First-principles data

Crystal	Case	Method	Remark	NQCC C_Q for ¹⁷O [MHz]
amorphous form of InGaZnO4	O atom (bonded to 1 In and 2 Ga; to 2 In and 2 Ga without the defect; 1.95 Å from the defect) at an O vacancy (charge +2; the missing O was bonded to 1 In, 1 Ga and 1 Zn; nearest metals In at 2.1 Å, Ga at 2.3 Å, Zn at 2.4 Å, In at 3.0 Å and In at 3.4 Å)	LAK on r2SCAN geometries	such values missed their lab check; a learned potential made the glass	4.76